| Crystal | Space group | Method | Result |
|---|---|---|---|
| Nd(NH2SO3)3·2H2O | P-1 | r²SCAN+rVV10 | elastic constant C11 64.7 GPa; elastic constant C12 10.2 GPa; elastic constant C13 21.0 GPa; elastic constant C22 40.3 GPa; elastic constant C23 23.2 GPa; elastic constant C33 71.8 GPa |
| AgH2As3O9 | P-1, triclinic | r2SCAN | elastic constant C24 -1.2 GPa; elastic constant C25 -12.8 GPa; elastic constant C26 0.2 GPa; elastic constant C34 -6.4 GPa; elastic constant C35 7.0 GPa; elastic constant C36 0.3 GPa |
| Cu12Al3Ge | P4/mmm, tetragonal | r2SCAN | elastic constant C11 184 GPa; elastic constant C12 131 GPa; elastic constant C13 136 GPa; elastic constant C33 178 GPa; elastic constant C44 90.2 GPa; elastic constant C66 91.8 GPa |
| Sr4NiTaO8 | Cmmm, orthorhombic | r²SCAN+U | elastic constant C44 64.0 GPa; elastic constant C55 21.7 GPa; elastic constant C66 62.2 GPa |
| La4GeBiN | Cmcm, orthorhombic | r²SCAN+rVV10 | elastic constant C44 14.7 GPa; elastic constant C55 39.8 GPa; elastic constant C66 24.2 GPa |
| Ca6MgAg5 | P2/m, monoclinic | r2SCAN | elastic constant C11 56.1 GPa; elastic constant C12 29.8 GPa; elastic constant C13 25.9 GPa; elastic constant C22 51.2 GPa; elastic constant C23 27.0 GPa; elastic constant C33 56.1 GPa |
| Rb4PdAs2S8 | P-1, triclinic | r²SCAN+rVV10 | elastic constant C11 33.5 GPa; elastic constant C12 9.3 GPa; elastic constant C13 5.8 GPa; elastic constant C22 31.2 GPa; elastic constant C23 11.6 GPa; elastic constant C33 36.8 GPa |
| C26H28O2S4 | P-1, triclinic | r²SCAN+rVV10 | elastic constant C24 -3.5 GPa; elastic constant C25 -3.7 GPa; elastic constant C26 0.9 GPa; elastic constant C34 -1.6 GPa; elastic constant C35 -4.9 GPa; elastic constant C36 4.8 GPa |
| La2InSn2 | P4/mbm, tetragonal | r2SCAN | elastic constant C11 66.2 GPa; elastic constant C12 40.8 GPa; elastic constant C13 43.8 GPa; elastic constant C33 99.8 GPa; elastic constant C44 43.0 GPa; elastic constant C66 24.6 GPa |
| Ca2SiO4 | C2/c, monoclinic | r2SCAN | elastic constant C44 30.5 GPa; elastic constant C55 60.8 GPa; elastic constant C66 57.9 GPa; elastic constant C15 2.7 GPa; elastic constant C25 0.6 GPa; elastic constant C35 -18.4 GPa |
| C3H10Cu2N14 | P-1, triclinic | r²SCAN+rVV10 | elastic constant C44 7.5 GPa; elastic constant C55 7.0 GPa; elastic constant C66 7.0 GPa; elastic constant C14 -0.5 GPa; elastic constant C15 -2.0 GPa; elastic constant C16 -0.4 GPa |
| Mo2CrB2 | P4/mbm | r2SCAN | elastic constant C11 524 GPa; elastic constant C12 160 GPa; elastic constant C13 176 GPa; elastic constant C33 546 GPa; elastic constant C44 229 GPa; elastic constant C66 186 GPa |